DFT results

Q: What does r²SCAN give for Hf solute in tungsten semicarbide (P-31m, trigonal) (rich limits set by the pure elements or spontaneous vacancies, ignoring other compounds) (remark: this method missed its lab check)?
A: The activation energy for W-vacancy-mediated diffusion at equilibrium under W-rich conditions, referenced to the most stable site is 4.38 eV and the activation energy for W-vacancy-mediated diffusion at equilibrium under C-rich conditions, referenced to the most stable site is 4.34 eV.